Calculated properties

Crystal	Symmetry	Case	Theory	Remark	Result
monoclinic In$_{2}$Ni$_{2}$Sr	C2/m, monoclinic	-	HSE06	-	minimum optical phonon frequency ω$_{min}$ at the Γ point (imaginary modes negative) 91.14 1/cm
orthorhombic ordered AlP$_{0.5}$As$_{0.5}$	Pmn2$_{1}$, orthorhombic	-	MACE-MPA-0 (machine-learned potential)	-	formation energy per atom -0.55 eV atom⁻¹
triclinic C$_{4}$H$_{5}$N$_{3}$O$_{5}$	P$\bar{1}$, triclinic	-3.6% (001) biaxial strain, out-of-plane dimension fixed	SOGGA	doubtful	directionally averaged hole effective mass (harmonic mean) 3.841 mₑ
hexagonal Au$_{3}$Ta	P$\bar{6}$m2, hexagonal	-	EAM (force field)	-	bulk elastic modulus 147 GPa
rhombohedral Zr$_{3}$PtS$_{6}$Se$_{2}$	R$\bar{3}$m, rhombohedral	-	vdW-DF2	-	bulk elastic modulus 39 GPa
tetragonal Au$_{3}$Ge	I4/mmm, tetragonal	-	rMS-RPBEl	-	average volume per atom 17.3 Å3/atom
W2Co3Al	P4/mmm	-	r²SCAN	-	crystallographic density D$_{x}$ 12.86 g/cc; average nearest-neighbor distance ⟨d$_{NN}$⟩ 2.521 Å; lattice constant a 2.684 Å; c-axis lattice parameter 10.24 Å; W-site bond length averaged over the 14 nearest neighbours 2.759 Å
monoclinic Zn$_{4}$Cd$_{2}$Sc$_{8}$MgCa	P2/m, monoclinic	-	r²SCAN	-	formation energy per atom -0.20 eV atom⁻¹
orthorhombic CoBa$_{3}$	Cmmm, orthorhombic	-	r²SCAN	-	crystallographic density D$_{x}$ 4.128 g/cc; average nearest-neighbor distance ⟨d$_{NN}$⟩ 3.005 Å; lattice constant a 6.202 Å; b-axis lattice constant 14.03 Å; c-axis lattice parameter 4.353 Å; Co-site bond length averaged over the 6 nearest neighbours 3.016 Å
orthorhombic AlCo$_{2}$Ta$_{2}$As	Ama2, orthorhombic	-	HSE06	-	ΔE vs. I$\bar{4}$2d order 7.237 meV per atom
Ti3MoAl2	Cmmm	-1.5% biaxial strain in the (100) plane	r²SCAN	-	distance from molybdenum to the furthest atom in its first coordination sphere 2.722 Å; perpendicular strain ε$_{⊥}$ along the (100) normal 0.917 %
monoclinic Sn$_{5}$MgS$_{6}$	C2/m, monoclinic	-	r²SCAN	-	average volume per atom 23.9 Å3/atom
Ag2FeCuP2O8	P-4	+3% uniaxial strain along [001], other dimensions held	HSE06	doubtful: it relaxed to a cell whose proportions differ from the given one's by over 8%	calculated band gap E$_{g}$ 1.41 eV
rhombohedral CBrN	R3m, rhombohedral	-	HSE06+D3	-	average volume per atom 23.9 Å3/atom
tetragonal Fe$_{2}$YbGe$_{2}$	I4/mmm, tetragonal	without spin polarization	LDA	doubtful: it includes the strain energy of another functional's geometry	energy relative to the ferromagnetically initialized state -251.8 meV per Fe atom
rhombohedral ScY$_{3}$O$_{6}$	R$\bar{3}$, rhombohedral	-	HSE06	-	calculated direct gap E$_{g}$,dir 6.202 eV